Simulation summary

crystal & symmetry & observed & functional & remark & total magnetic moment per atom [μB per atom] \\
\hline
stannite-type copper magnesium tin selenide & - & - & r²SCAN+rVV10 & - & 0.00 \\
Zr3In2N (zirconium indium nitride) & P4132 & - & DFT-r2SCAN & the magnetic order is undecided & 0.07 \\
ordered MgGeAs1.5P0.5 & C2 & - & DFT-HSE06 & - & 0.00 \\
La4OsSi (lanthanum osmium silicide) & C2/c & - & DFT-r2SCAN & the magnetic order is undecided & 0.09 \\
Ti3WC4 & Pm-3m & - & DFT-r2SCAN & - & 0.00 \\
Ba2Sb (barium antimonide) & Fm-3m & - & r²SCAN+rVV10 & - & 0.00 \\
Zr-Au-In compound ZrAuIn & F-43m & - & DFT-HSE06 & - & 0.00 \\
Y2AuTe (yttrium gold telluride) & Cmcm & - & DFT-r2SCAN & - & 0.00 \\
Bi2OSe2 & P4/nmm & - & vdW-DF-cx & - & 0.00 \\
MoGe2 & Pnma & - & vdW-DF-cx & - & 0.00 \\
BaCa2O3 & P-3m1 & - & DFT-r2SCAN & - & 0.00 \\
Ho-Mg-Co compound HoMg2Co9 & R-3m & - & DFT-r2SCAN & 4f moments left out & 1.19 \\
Zr-Pt compound ZrPt & Pm-3m & - & DFT-r2SCAN & - & 0.00 \\
LiTlCdSe3 & Cm & - & r²SCAN+rVV10 & - & 0.00 \\
BYF & C2/m & - & DFT-r2SCAN & - & 0.00 \\
full-Heusler Ni2MnSn & - & saturation moment per atom 1.01 μB (Heusler, 10 K) & DFT-r2SCAN & - & 1.11 \\
Mn-Co-Ga compound Mn3Co4Ga & I4/mmm & - & DFT-r2SCAN & - & 1.52 \\
ordered Hg0.75Cd0.25Te & P-43m & - & DFT-r2SCAN & - & 0.00 \\
SrHF3 & Pnma & - & r²SCAN+rVV10 & - & 0.00 \\
Cs12S3I5 & P-62m & - & r²SCAN+rVV10 & - & 0.00 \\
MgCoTi(AsO4)3 & R3c & - & r²SCAN+U & - & 0.00 \\
Sr3Bi2O & Cmcm & - & DFT-r2SCAN & - & 0.00 \\
ScCrAsO6 & Cc & - & r²SCAN+U & - & 0.22 \\
TaAu4 & I4/m & - & DFT-r2SCAN & - & 0.00 \\
Mn-Fe-Ga compound MnFe2Ga3 & C2/m & - & DFT-r2SCAN & - & 0.00 \\
Na2CuO2 (sodium copper oxide) & Cmc21 & - & DFT-r2SCAN & - & 0.00 \\
Sc4Ni2C5 (scandium nickel carbide) & Pmm2 & - & DFT-r2SCAN & - & 0.00 \\
BaSrMgWO6 & F-43m & - & r²SCAN+rVV10 & - & 0.00 \\
orthorhombic strontium tin oxide & Pnma & - & r²SCAN+rVV10 & - & 0.00 \\
CrThN2 (chromium thorium nitride) & Pmmn & - & DFT-r2SCAN & - & 0.00 \\
lanthanum cerate & Fd-3m & - & r²SCAN+rVV10 & - & 0.00 \\
Ti2Ge (titanium germanide) & P63/mmc & - & DFT-r2SCAN & - & 0.00 \\